| Formula | Space group | Case | Functional | Computed smallest direct gap [eV] |
|---|---|---|---|---|
| Mg2AgInSe4 | I-42m | -1.5% (100) biaxial strain | EV93 | 1.797 |
| BeZnCd4S6 | Cm | - | evGW@r2SCAN | 3.219 |